Calculations on a Zn atom (bonded to 4 O; 3.99 Å from the defect) at an O vacancy holding two H (charge 0; as two H on metals; the missing O was bonded to 2 Ga and 1 Zn; nearest metals Ga at 1.7 Å, Zn at 1.9 Å, Ga at 2.9 Å, Zn at 3.4 Å and Zn at 3.6 Å) in amorphous Ga-Zn oxide (Ga:Zn = 1:5) with HSE06 on r2SCAN geometries (remark: such values missed their lab check; a learned potential made the glass; includes a lasting rearrangement of the glass) yield a C_Q(⁶⁷Zn) of 27.1 MHz. Calculations on AlMe2Cl adsorbed on bare tetragonal W2N(001), of the β-Mo2N type (molecular adsorbate, areal density 0.68 nm⁻²) with rev-vdW-DF2 (remark: the same calculation in r2SCAN+rVV10 missed its lab check; counts from the monomer, though the vapour can be largely dimers; the surface is metastable, as it has a lower form) yield an energy of adsorption, negative when adsorption is favorable of -2.78 eV. With ωB97M-V//ωB97X-D3(BJ), we obtain for the gas-phase dissociative electron attachment e⁻ + TaO(OMe)3 → TaO(OMe)2⁻ + OCH3 (remark: not checked against measurements) a reaction threshold energy from thermochemistry at 0 K of 3.90 eV. Calculations on the reaction [C2H3O2]* + MoCl5 → Cl* + [C2H3O2]MoCl4* at a full inhibitor layer of acetic acid (bound by AcOH + OH* → C2H3O2* + H2O; 3.9 per nm²) on amorphous Ta2O5 with 4.7 OH per nm² (1.27 nm² cell, gas at 10 Pa) with transition-state theory on HSE06-D3(BJ)//r2SCAN+rVV10 (remark: not checked against measurements; from a constrained structure, not a true saddle; in the adsorbed product the ligand only bridges to the surface; one patch of a glass that a learned potential made; other bonds change too; the product can fall back, so it assumes a further step that takes 1 s; the slab has a lower form; with estimated vibrations) yield a common logarithm of the net per-site reaction rate in s⁻¹ at 250 °C, competition from other reactions ignored of 1.0, a common logarithm of the net per-site reaction rate in s⁻¹ at 400 °C, competition from other reactions ignored of -1.6 and a common logarithm of the net per-site reaction rate in s⁻¹ at 550 °C, competition from other reactions ignored of -3.7. With RPBE, we obtain for pseudomorphic Ir on Ag(110) (remark: the same calculation in r2SCAN+rVV10 missed its lab check on wetting; a layer relaxed to another structure in this method) a ΔE per atom for adding monolayer 2 from unstrained bulk metal of -0.33 eV. With r²SCAN, we obtain for zb-AlN:Sr,Sn with Sr on 4.17% and Sn on 4.17% of cation sites (zero stress, one Al44Sr2Sn2N48 special quasirandom structure (SQS)) (remark: not checked against measurements) a cell length a of 4.441 Å. With r2SCAN+rVV10, we obtain for SiCl4 adsorbed on methylated a-SiO2 (SiOCH model) with 2.8 Si-CH3 and 1.4 OH per nm² (supercell area of 1.45 nm²) (remark: not checked against measurements; one patch of a glass that a learned potential made; the slab may have a lower form) a molecular E_ads, negative for exothermic adsorption of -0.46 eV. With HSE06 on r2SCAN+rVV10 geometries, we obtain for Ta in place of Hf paired with N in place of O at the 180° domain wall on (010) in polar orthorhombic (Pca21) Hf0.5Zr0.5O2 (sign change of the tetragonal order parameter at a locally Pbca wall, polar sheets in register, layer-by-layer cation order along c, charge 0 defect at (x, y, z) = (0, 0, 0) and (0.25, -0.25, -0.25) of the nonpolar parent cell, 3-fold O site, one such defect every 53 Å² of wall, O crosses the metal plane during wall migration) (remark: not checked against measurements) a migration barrier for the domain-wall step through the defect, easier direction of 0.872 eV, a barrier to the wall stepping through the defect in the less favourable direction of 1.191 eV, an overall activation energy for the domain wall to cross the defect, easier direction of 0.872 eV, an overall energy barrier for the domain wall to pass the defect, harder direction of 1.230 eV and a barrier to domain-wall motion in the defect-free reference, same wall area of 0.849 eV. With r2SCAN ΔSCF, we obtain for S_{Ge} in Ge (at the measured lattice, charge 0, atom: Ge with 1 S at 2.38 Å and 3 Ge at 2.45 to 2.47 Å, 2.4 Å from the defect) (remark: such values missed their lab check; one k-point can split like atoms by about 0.3 eV; less sure, as charge may have moved towards the hole; r2SCAN's shift here is over 25% off that measured for like bonds) a Ge 2p core-level shift (CLS) referenced to the ideal bulk crystal of 0.52 eV and a screening contribution to the Ge 2p binding-energy shift with respect to the pristine crystal of 0.00 eV. With spin-polarized r2SCAN+rVV10 on geometries relaxed without spin, we obtain for t-BaTiO3(001) (space group P4mm) between TiN(001) electrodes in short circuit (17 cation planes thick, ending in BaO, rock-salt TiN strained to fit the film, abrupt single-domain model) (remark: the same calculation in r2SCAN+rVV10 missed its lab check; the electrode is strained by up to 6.1%; carriers spilled into the film in r2SCAN+rVV10, so barriers and fields reflect a pinned band edge, not the interface; includes any change in the interface's bonding) an electron barrier with polarization pointing away from the electrode minus that with it pointing toward the electrode of -0.46 eV. Calculations on the gas-phase dissociative ionization e⁻ + Re(O)Me → ReMe⁺ + O + 2 e⁻ with CCSD(T)//ωB97X-D3(BJ) (remark: not checked against measurements; a large triples correction; includes a large, rough spin-orbit shift) yield a reaction threshold energy from thermochemistry at 0 K of 13.54 eV. With rev-vdW-DF2, we obtain for an ordered monolayer of the carboxylic acid C19H38O2 (R-COOH → RCOO* + ½ H2, R = octadecyl) on bare Cu(111) (4.55 molecules per nm², 1 per cell) (remark: this kind of calculation missed its lab check; such changes were mostly too negative) a change in work function after coating (Δφ) of -1.14 eV. With r²SCAN, we obtain for an O atom (bonded to 1 In, 1 Ga and 1 Zn; 1.76 Å from the defect) at interstitial H (charge -1; as a hydroxyl; nearest metals In at 2.5 Å, In at 2.7 Å, Zn at 2.8 Å, Zn at 2.8 Å and In at 2.9 Å) in a-In–Ga–Zn–O with cation ratio In:Ga:Zn = 2:1:1 (remark: such values missed their lab check; a learned potential made the glass; the structure isn't a minimum in HSE06; metals trap two of the electrons, and in HSE06 such forms are almost never as stable as charge +1; includes a lasting rearrangement of the glass; the sign means little, as η is near 1) a C_Q(¹⁷O) of 4.38 MHz and a η (EFG) of 0.94. Calculations on one NH3 molecule in porous organosilicate glass (SiCOH) with two methyl groups to three Si (modelled as Si27C18O45H54) (at one cell's lowest site, centred 2.47 Å from the nearest atom of the undisturbed glass, closest contact H to O 2.39 Å) with rev-vdW-DF2 on r2SCAN+rVV10 geometries (remark: not checked against measurements; the glass is a bond-switching model) yield a gas insertion energy E_ins (w.r.t. the free gas, negative for binding) of -0.33 eV. With r2SCAN + T-matrix and Boltzmann transport, we obtain for F_{O} in MgO (1×10²⁰ cm⁻³ of defects in the +1 charge state, neglecting phonon-carrier scattering) (remark: this method missed its lab check on dopants that give free carriers; the defect's scattering is probably a little low) a κ_L (300 K, boundary MFP 20 nm) of 18.3 W m⁻¹ K⁻¹, a κ_L (300 K, boundary MFP 100 nm) of 29.8 W m⁻¹ K⁻¹ and a κ_L (300 K, boundary MFP 1000 nm) of 40.6 W m⁻¹ K⁻¹. Calculations on w-Zn0.67Mg0.33O with 2.08% Sn and 2.08% compensating vacancies on the cation sublattice (zero stress, one Zn30Mg16SnO48 special quasirandom structure (SQS)) with r2SCAN+rVV10 yield an effective number of nearest neighbors of O of 3.9 and a mean bond distance of O to its bonded neighbours of 1.969 Å.